(1 1 0)-oriented AuFeSb4 surface [P2/m, no. 10], 9.4 Å thick film; MS-PBEl (remark: doubtful: it includes the strain energy of another functional's geometry); surface energy σ: 0.60 J/m2
(10-10)-oriented SnCe surface [P63/mmc, no. 194], 11.3 Å thick film; r2SCAN meta-GGA; surface energy σ: 0.66 J/m2
CaBi2O4 [Fdd2], (010) surface, 11.9 Å film; HSE06 hybrid DFT (remark: doubtful: it includes the strain energy of another functional's geometry); surface energy σ: 0.34 J/m2
(1 0 0)-oriented Rh2LaB2N surface [I4/mmm, no. 139], 7.7 Å thick film; MS0 (remark: doubtful: it includes the strain energy of another functional's geometry); surface energy σ: 2.01 J/m2
(1 1 1)-oriented GaRh3 surface [Pm-3m, no. 221], 6.6 Å thick film; PET-OMat-S (machine-learned potential); surface energy σ: 1.51 J/m2
Mg3Sc4Cu [P4/mmm], (110) surface, 9.2 Å film; r2SCAN meta-GGA; surface energy σ: 1.20 J/m2
Sc5SbTe4 [I4/m], (100) surface, 9.2 Å film; r2SCAN meta-GGA; surface energy σ: 0.61 J/m2
(11-20)-oriented PbMgSe2 surface [R3m, no. 160], 12.0 Å thick film; r2SCAN meta-GGA; surface energy σ: 0.36 J/m2
CaNi2Ga2 [I4/mmm], (100) surface, 6.1 Å film; DFT-LDA (remark: doubtful: it includes the strain energy of another functional's geometry); surface energy σ: 1.35 J/m2
(1 0 0)-oriented RhIr surface [Pmmn, no. 59], 12.1 Å thick film; DFT-LDA; surface energy σ: 3.63 J/m2
Sc2Zn [I4/mmm], (100) surface, 6.5 Å film; HSE06 hybrid DFT (remark: doubtful: it includes the strain energy of another functional's geometry); surface energy σ: 1.39 J/m2
(11-20)-oriented AgAuSr surface [P-6m2, no. 187], 4.7 Å thick film; r2SCAN meta-GGA; surface energy σ: 0.83 J/m2
Bi2S2Se [Immm], (010) surface, 8.3 Å film; HSE06 hybrid DFT; surface energy σ: 0.25 J/m2
(1 1 0)-oriented AlYC surface [Cmcm, no. 63], 13.0 Å thick film; HSE06 hybrid DFT (remark: doubtful: it includes the strain energy of another functional's geometry); surface energy σ: 2.25 J/m2
(1 0 0)-oriented Ir2BaAs2 surface [I4/mmm, no. 139], 4.0 Å thick film; r2SCAN+rVV10+SOC (remark: doubtful: it includes the strain energy of another functional's geometry); surface energy σ: 1.14 J/m2
Ta2MoCo9 [P-3m1], (0001) surface, 12.4 Å film; GGA-PBEsol; surface energy σ: 3.03 J/m2
(1 1 0)-oriented Rh2MnSc surface [Fm-3m, no. 225], 8.7 Å thick film; SevenNet-l3i5 (machine-learned potential); surface energy σ: 1.50 J/m2
(1 0 0)-oriented Hg2Cd2MgS5 surface [Imm2, no. 44], 6.2 Å thick film; r2SCAN meta-GGA; surface energy σ: 0.44 J/m2
(1 0 0)-oriented ZnIr3 surface [Imm2, no. 44], 4.1 Å thick film; PET-OMat-S (machine-learned potential); surface energy σ: 2.34 J/m2
(0 1 0)-oriented Pu surface [Fddd, no. 70], 12.4 Å thick film; optB86b-vdW (remark: doubtful: it includes the strain energy of another functional's geometry); surface energy σ: 2.48 J/m2
(1 0 0)-oriented Cu3Ag5 surface [I4mm, no. 107], 9.9 Å thick film; GGA-PBEsol; surface energy σ: 1.25 J/m2
CsAcTe2 [R-3m], (11-20) surface, 7.2 Å film; PET-OMat-S (machine-learned potential); surface energy σ: 0.40 J/m2
(11-20)-oriented RuLaSbO6 surface [P312, no. 149], 10.5 Å thick film; r2SCAN+D3(BJ) (remark: doubtful: it includes the strain energy of another functional's geometry); surface energy σ: 1.46 J/m2
Fe2CoNi3 [Cmmm], (100) surface, 5.2 Å film; MEAM (force field); surface energy σ: 2.13 J/m2
HfTaW2Si2 [Fmm2], (110) surface, 6.5 Å film; r2SCAN meta-GGA; surface energy σ: 2.42 J/m2
(1 0 0)-oriented Ru2V5 surface [C2/m, no. 12], 13.9 Å thick film; r2SCAN+SOC (remark: doubtful: it includes the strain energy of another functional's geometry); surface energy σ: 3.37 J/m2
(1 1 0)-oriented In3NP2 surface [Cmc21, no. 36], 7.7 Å thick film; GGA-PBEsol; surface energy σ: 0.62 J/m2
(1 0 0)-oriented SnCuAg2Se4 surface [I-4, no. 82], 14.7 Å thick film; GGA-PBEsol; surface energy σ: 0.50 J/m2
(1 0 0)-oriented Zr5Mg4 surface [I4/mmm, no. 139], 14.1 Å thick film; GGA-PBEsol; surface energy σ: 1.62 J/m2
Y3Pt2PdIn2Sn [Amm2], (010) surface, 13.3 Å film; GGA-PBEsol; surface energy σ: 1.61 J/m2
(10-10)-oriented CoO surface [P63mc, no. 186], 14.9 Å thick film; GGA-PBEsol (remark: not the ground state; doubtful: the result may have an error that comes from the set-up or the analysis); surface energy σ: 0.15 J/m2
HfTiNi2 [P21/m], (010) surface, 5.9 Å film; MACE-MPA-0 (machine-learned potential); surface energy σ: 1.85 J/m2